1. Ta4BP in P4/mcc: DFT (r2SCAN) abs(C$_Q$) for B 1.19 MHz, B NQR frequency ν$_{NQR}$ (highest line) 0.596 MHz, V$_{zz}$(P) 7.19 ×10²¹ V/m², electric field gradient asymmetry η at the phosphorus nucleus 0.00
2. BiCaMg$_2$P in P3m1, No. 156: r2SCAN+rVV10 abs(C$_Q$) for Bi 230 MHz, Bi NQR frequency ν$_{NQR}$ (highest line) 38.4 MHz, V$_{zz}$(P) -1.64 ×10²¹ V/m², electric field gradient asymmetry η at the phosphorus nucleus 0.00
3. CoNi3As2 in Ibam: DFT (r2SCAN) abs(C$_Q$) for As 64.3 MHz, As NQR frequency ν$_{NQR}$ (highest line) 32.3 MHz
4. MnCuAl in P4/nmm: DFT (r2SCAN) abs(C$_Q$) for Cu 1.83 MHz, Cu NQR frequency ν$_{NQR}$ (highest line) 0.914 MHz, V$_{zz}$(Al) -0.35 ×10²¹ V/m², electric field gradient asymmetry η at the aluminum nucleus 0.00, abs(C$_Q$) for Al 1.25 MHz, Al NQR frequency ν$_{NQR}$ (highest line) 0.374 MHz